DFT results

## tetragonal ordered LiCl₀.₅Br₀.₅ (space group I4̄2d)
DFT-r2SCAN results
mean electronic dielectric constant ε∞: 2.539
isotropically averaged refractive index n(λ → ∞): 1.593
birefringence (ne − no): 0.001

## tetragonal Ba₂SrRuS₆ (space group I4/m)
DFT-PBEsol results
mass density: 4.538 g/cm3
average nearest-neighbor distance: 2.531 Å
unit-cell parameter a: 6.475 Å
lattice parameter c: 11.45 Å
average first-shell bond length around the S site: 2.331 Å

## L12 MnNi₃ (space group Pm3̄m), +1.6% biaxial strain in the (001) plane, other dimensions held
MEAM (force field) results
lowest q = 0 optical phonon frequency ν_opt (minus sign if imaginary): 197.2 cm⁻¹

## tetragonal TaNbMo (space group I4/mmm)
DFT-r2SCAN results
volume: 17.1 Å³/atom

## tetragonal Ni₅SiP (space group P4/mmm)
DFT-PBEsol results
remark: without LO-TO splitting
top zone-centre optical mode: 405 cm⁻¹

## trigonal ordered In₀.₂₅Al₀.₇₅Bi (space group P3m1)
rev-vdW-DF2 results
calculated Eg: 0.00 eV

## wurtzite CdO (space group P63mc)
TASK results
calculated Eg^dir: 0.973 eV
measured: CdO (rock salt, Fm-3m): smallest direct gap = 2.3 eV

## TeSe2 (space group C2)
HSE06+D3(BJ) results
calculated Eg^dir: 1.108 eV

## Ti6Ru2CoNiCu2 (space group I4mm)
DFT-r2SCAN results
remark: doubtful: the cell and its end members may not have kept one structure
Ti₃RuCoCu–Ti₃RuNiCu mixing energy (P4mm endmembers as reference): -0.894 meV per atom

## tetragonal Hf₂MoAg (space group P4/mmm)
DFT-r2SCAN results
remark: without LO-TO splitting
top zone-centre optical mode: 202 cm⁻¹

## tetragonal ordered PbS₀.₅Se₀.₂₅Te₀.₂₅ (space group I4̄m2), at 1.5 GPa
DFT-HSE06 results
relative volume change: -2.770 %

## trigonal TiAl₂Si₂ (space group P3̄m1), on the lattice of ScAl2Si2
DFT (LDA) results
average DOS within approximately ±0.2 eV of the Fermi level: 0.464 states/eV per atom

## tetragonal Pd₃PtNi₄Ge₂Si₂ (space group I4mm)
DFT-r2SCAN results
calculated Eg: 0.00 eV

## YPtAl (space group P-62m)
DFT-PBEsol results
remark: without LO-TO splitting
top zone-centre optical mode: 310 cm⁻¹

## rhombohedral La₂Si₂Te (space group R3̄m)
HSEsol+SOC results
volume: 25.6 Å³/atom

## rhombohedral MoB₃ (space group R3̄m), +2.4% biaxial strain in the (0001) plane
SCAN results
calculated Eg: 0.00 eV